Computed values

Q: What does r2SCAN meta-GGA give for RhCoMg2As2 [Ibam]?
A: The C11 is 151 GPa, the C12 is 74.3 GPa, the C13 is 55.9 GPa, the C22 is 184 GPa, the C23 is 62.7 GPa and the C33 is 192 GPa.